Computed values

r²SCAN gives LaCoPdP2 in P4/nmm a G-modulus of 75.4 GPa, a modulus of elasticity of 193 GPa, a Poisson's ratio of 0.28, a theoretical density of 7.48 g cm⁻³, a bulk modulus (K) of 145 GPa and a universal anisotropy of 0.13.
r²SCAN predicts that melilite-type Er2Be2GeO7 has a G-modulus of 90.6 GPa, a modulus of elasticity of 231 GPa, a Poisson's ratio of 0.28, a theoretical density of 6.99 g cm⁻³, a bulk modulus (K) of 171 GPa and a universal anisotropy of 0.14.